DFT results

crystal & theory & remark & log10 of the forward rate constant in s⁻¹ (200 °C) & log10 of the forward rate constant in s⁻¹ (300 °C) & log10 of the forward rate constant in s⁻¹ (400 °C) & log10 of the backward rate constant in s⁻¹ (300 °C, per site at unit coverages) & log10 of the reaction probability per collision from the gas (300 °C) \\
\hline
*RuOF2 → *RuF2 + *O over Ru(0001) & harmonic transition-state theory on RPBE//rev-vdW-DF2 & further bonds break past the saddle & 9.5 & 10.2 & 10.7 & 4.8 & 0.0 \\
CO* → C* + O* on Mo(110) & harmonic transition-state theory on optB88-vdW//rev-vdW-DF2 & the same calculation in rev-vdW-DF2 missed its lab check on barriers & 4.0 & 5.4 & 6.4 & -8.8 & 0.0 \\